VCrTi2Ta2C6 (C2) was studied in DFT-r2SCAN (remark: doubtful), where its E_f equals -0.70 eV per atom.

Within DFT-HSE06, InZn₆Zr₂ (#191) (remark: doubtful: it includes the strain energy of another functional's geometry) is found to have an E_f of -0.18 eV per atom.